[HSE06 ΔSCF on r²SCAN+rVV10 geometries] silanol-terminated SiO₂ (α-cristobalite, (101) face) with 4.9 single ≡Si–OH sites per nm², V atom (in Cl2OV; bonded to O and 2 Cl, and to O of the surface) of the adsorbed product of the step O-H* + VOCl3 → O-VOCl2* + HCl, adsorbed at an areal density of 0.61/nm² (remark: its lab check passed, but had no case like this; its calibration, in a metal, may not carry over; the product may have lower forms; less sure, as electrons probably drifted into a level that the hole pulls down; less sure for a transition metal in a compound): core-level V 2p3/2 binding energy (from the vacuum level of the adsorbate-free surface, calibrated to one measured line) = 523.93 eV
[harmonic transition-state theory on r²SCAN+rVV10//rev-vdW-DF2] the reaction BBB* → B2* + B* on Al-terminated RuAl(100) (remark: the same calculation in rev-vdW-DF2 missed its lab check on barriers; the saddle has no imaginary mode on a rigid slab): log10 of the forward rate constant in s⁻¹ (200 °C) = -8.3, log10 of the forward rate constant in s⁻¹ (300 °C) = -4.5, log10 of the forward rate constant in s⁻¹ (400 °C) = -1.9, log10 of the backward rate constant in s⁻¹ (300 °C, per site at unit coverages) = 13.1
[RPBE-D3//r²SCAN+rVV10] NO adsorbed on 4H-SiC(0001), with one OH on each top Si atom, coverage 1.02 per nm², intact (remark: not checked against measurements; an idealized termination): adsorption energy (negative if bound) = -0.13 eV
[PBEsol on r²SCAN+rVV10 geometries] a shorted capacitor of wurtzite Al0.67Sc0.33N (0001) between Pt(111) electrodes, 8 cation planes thick, ordered alloy with zigzag chains of the rarer cation, fcc Pt strained to fit the film, single domain, with 1 N added for each outermost cation at its top interface (remark: not checked against measurements; an interface reacted): difference between the polarities in the two interfaces' mean electron barrier (polarized up minus down) = -0.39 eV, energy difference between the polarities (polarized up minus down) = -1.26 J/m²
[RPBE//rev-vdW-DF2] tetragonal MoSi₂(112) slab, Si-terminated, with adsorbed atomic H (remark: the same calculation in rev-vdW-DF2 missed its lab check): formation energy (against H2(g)) = -0.47 eV
[r²SCAN-D4/SMD//B3LYP-D4] aqueous reaction SiF₃-NHSiH₃ + F⁻ (Si–N cleavage, SiN_x cluster model), no further explicit waters, etchant at 1 mol/L, associative path (remark: this method missed its lab check; no saddle was found, so a constrained structure stands in for it; with so few waters the separated reactants lie too high, so the etchant seems too reactive): Gibbs energy of the second transition state relative to the separated reactants (Si-N breaks, 25 °C) = 91.4 kJ/mol
[r²SCAN+rVV10] antipolar orthorhombic (Pbca) ZrO2 with Ba on 3.12% of the cation sites and compensating vacancies on 1.56% of the O sites, clamped to the polar phase's (111) plane at +2% biaxial strain, in its own lowest orientation, one quasi-random Zr31BaO63 cell (remark: not checked against measurements): energy relative to the polar Pca21 film = -1.1 meV per formula unit
[rev-vdW-DF2 with HSE06 band edges] indium gallium zinc oxide (ZnInGaO₄) [R3m], rhenium substitutional on indium, atoms exchanged with reservoirs of the pure elements (remark: not checked against measurements): formation energy with Fermi level in mid gap = 0.49 eV, most stable charge with Fermi level in mid gap = 2 e
[ωB97X-D3(BJ)] gaseous HfF4(CO)⁻, doublet, anion of: carbonyltetrafluorohafnium: Hirshfeld charge on the Hf atom = 0.67 e, least positive Hirshfeld charge on one F atom = -0.34 e, most positive Hirshfeld charge on one F atom = -0.33 e, Hirshfeld charge on the carbonyl ligand = -0.33 e, Hirshfeld spin population on the Hf atom = 0.25, Hirshfeld spin population on each F atom = 0.01
[transition-state theory on optB88-vdW//r²SCAN+rVV10] clean (100) surface of TiN, reaction [C5H7O2]* + WF6 → F* + [C5H7O2]WF5* at a full inhibitor layer of acetylacetone (enol) (bound by Hacac → C5H7O2* + ½ H2; 3.4 per nm²), less one molecule per cell,, surface cell area 1.78 nm², p = 10 Pa (remark: not checked against measurements; from a constrained structure, not a true saddle; its electronic state is in doubt; other bonds change too; the adsorbed precursor is ionized, so this holds only at about one per cell; with estimated vibrations): log10 of the net rate per site in s⁻¹, ignoring competing reactions (250 °C) = 3.6, log10 of the net rate per site in s⁻¹, ignoring competing reactions (400 °C) = 2.9, log10 of the net rate per site in s⁻¹, ignoring competing reactions (550 °C) = 2.5
[r²SCAN+rVV10] clean (111) surface of rhodium, Mo atom (in ClMoO2; bonded to 2 O and Cl, and to Rh of the surface) of the adsorbed product of the step MoO2Cl2 → MoO2Cl* + Cl*, adsorbed at an areal density of 1.01/nm² (remark: the product may have lower forms): bond length Mo-O = 1.76 Å, bond length Mo-Cl = 2.26 Å, bond length Mo-Rh (to the surface) = 2.43 Å, height above the adsorbate-free surface's top heavy atom = 2.1 Å
[transition-state theory on RPBE//r²SCAN+rVV10] H-terminated Ge(100)-(2×1) (one H per dimer atom), etch step (*Ge)2(*GeH)GeH + CF2(g) → (*Ge)(*GeH)GeH-CF2-*Ge (CF2 inserting into the Ge-Ge back bond), periodic slab with a lateral area of 1.28 nm² (remark: r2SCAN+rVV10 missed its lab check on barriers): log10 of the rate of crossing the barrier in s⁻¹ (from the gas at 1 Torr, per free site, 25 °C) = -14.0, log10 of the rate of crossing the barrier in s⁻¹ (from the gas at 1 Torr, per free site, 250 °C) = -7.6, log10 of the rate of crossing the barrier in s⁻¹ (from the gas at 1 Torr, per free site, 600 °C) = -4.0
[r²SCAN with semicore states] amorphous oxide with a metal composition of In:Ga:Zn = 2:1:1, 36 In atoms, defect-free, melt-quenched sample 5 (remark: such values missed their lab check, which had only other elements; a learned potential made the glass): mean size of the quadrupole coupling C_Q of ¹¹⁵In (over all) = 220 MHz, mean size of the quadrupole coupling C_Q of ¹¹⁵In (over the 4 bonded to 4 O) = 328 MHz, mean size of the quadrupole coupling C_Q of ¹¹⁵In (over the 17 bonded to 5 O) = 224 MHz, mean size of the quadrupole coupling C_Q of ¹¹⁵In (over the 15 bonded to 6 O) = 187 MHz
[LAK on r²SCAN geometries] amorphous In-Ga-Zn oxide (In:Ga:Zn = 1:1:2), Ga atom (bonded to 4 O; 3.64 Å from the defect) at interstitial H (charge +1; as a hydroxyl; nearest metals In at 2.5 Å, Zn at 2.5 Å, In at 2.7 Å, In at 2.7 Å and Zn at 2.7 Å) (remark: such values missed their lab check; a learned potential made the glass): quadrupole coupling C_Q of ⁷¹Ga = 17.7 MHz
[r²SCAN-D4/SMD//B3LYP-D4] the aqueous cleavage of the Si-O bond of Si(OH)3-OSi(OH)3 (a cluster model of SiO2) by OH⁻ with N(CH3)4⁺, 3 further explicit waters, etchant at 1 mol/L, its parts already together, associative path (remark: this method missed its lab check): Gibbs energy of the reactant complex relative to the separated reactants (25 °C) = -42.6 kJ/mol, Gibbs energy of the first transition state relative to the separated reactants (Si-O forms and 2 H transfers, 25 °C) = 6.9 kJ/mol, Gibbs energy of the intermediate relative to the separated reactants (adduct, 25 °C) = -13.0 kJ/mol, Gibbs energy of the second transition state relative to the separated reactants (Si-O breaks, 25 °C) = 10.9 kJ/mol, Gibbs energy of the product complex relative to the separated reactants (25 °C) = -30.2 kJ/mol
[transition-state theory with Eckart tunneling on ωB97M-V//ωB97X-D3(BJ) (ωB97X-V for some structures)] gas-phase reaction MoCl5 + SiH3NHSiH3 → Mo(N(SiH3)2)Cl4 + HCl, second reactant: a molecular model of an imide bridge; surface modeled: silicon nitride (remark: not checked against measurements): log10 of the rate constant in cm³ molecule⁻¹ s⁻¹ (100 °C, high-pressure limit) = -21.1, log10 of the rate constant in cm³ molecule⁻¹ s⁻¹ (200 °C, high-pressure limit) = -20.0, log10 of the rate constant in cm³ molecule⁻¹ s⁻¹ (300 °C, high-pressure limit) = -19.2, log10 of the rate constant in cm³ molecule⁻¹ s⁻¹ (400 °C, high-pressure limit) = -18.7
[harmonic transition-state theory on optB88-vdW//rev-vdW-DF2] surface reaction HI(ads) + O(ads) → OH(ads) + I(ads) on Si-terminated PtSi(011) (b < a < c setting) (remark: the same calculation in rev-vdW-DF2 missed its lab check on barriers; the surface itself rearranges): log10 of the forward rate constant in s⁻¹ (200 °C, per site at unit coverages) = 11.7, log10 of the forward rate constant in s⁻¹ (300 °C, per site at unit coverages) = 11.6, log10 of the forward rate constant in s⁻¹ (400 °C, per site at unit coverages) = 11.6, log10 of the backward rate constant in s⁻¹ (300 °C, per site at unit coverages) = -7.0
[rev-vdW-DF2//r²SCAN+rVV10] defective α-AlF₃(011̄2) surface with one AlF₃ added as an ad-unit, reaction AlI* + F* + HI(g) → AlI2* + HF(g) at the added Al atom (originally bonded to 5 F), lateral cell area of 1.92 nm² (remark: not checked against measurements; a state may be metastable): reaction energy of the ligand's uptake = 0.56 eV
[HSE06 on r²SCAN geometries] amorphous oxide with a metal composition of In:Ga:Zn = 2:2:1, O atom (bonded to 3 In; 3.36 Å from the defect) at interstitial H (charge +1; as a hydroxyl; nearest metals In at 2.3 Å, In at 2.6 Å, In at 2.7 Å, In at 2.7 Å and Ga at 3.0 Å) (remark: such values missed their lab check; a learned potential made the glass; includes a lasting rearrangement of the glass): quadrupole coupling C_Q of ¹⁷O = 4.00 MHz
[CCSD(T)//ωB97X-D3(BJ)] gaseous Ti(NH2)(NMe2), name: amido(dimethylamido)titanium (remark: not checked against measurements; a structure keeps a stray imaginary mode; spin-contaminated): adiabatic electron affinity = 0.46 eV
[harmonic transition-state theory on RPBE//rev-vdW-DF2] reaction HI* → H* + I* on Al-terminated θ-CuAl2(001) precovered with 13.7 O per nm², simulation cell of 1.46 nm² in the surface plane (remark: the surface itself rearranges; the layer rearranges into a lower form than its reference; the layer has a lower arrangement that the search missed; the barrier may be far too high, as the path may not begin at the reactant's lowest pose; the saddle has no imaginary mode on a rigid slab; counts from the reactant's rearranged layer; the top may be too high, as its layer is in a higher form than the reactant's; may include a further rebuilding of the surface; the saddle is mainly another motion than the bond's breaking): log10 of the backward rate constant in s⁻¹ (300 °C, per site at unit coverages) = -21.9
[r²SCAN+rVV10] ytterbium-doped tetragonal ZrO₂ (space group P42/nmc) with Yb on 12.5% of its cation sites and compensating vacancies on 3.12% of its O sites, zero external stress, random alloy modelled by one Zr₂₈Yb₄O₆₂ SQS: effective coordination number of Yb = 7.7, mean bond length of Yb = 2.301 Å, effective coordination number of Zr = 6.8, mean bond length of Zr = 2.157 Å, effective coordination number of O = 3.5, mean bond length of O = 2.173 Å
[r2SCAN meta-GGA] paratellurite (tellurium dioxide), fluorine interstitial: Bader charge of the F atom (defect charge +1) = -0.70 e, Bader charge of the F atom (defect charge -1) = -0.78 e
[ωB97X-D3(BJ)] the gas-phase abstraction TiBr4 + CH3 → TiBr3 + CH3Br: Ti-Br distance (reacting bond in the first reactant) = 2.30 Å, Ti-Br Mayer bond order (reacting bond in the first reactant) = 1.24, Hirshfeld charge on the Ti in the first reactant = 0.30 e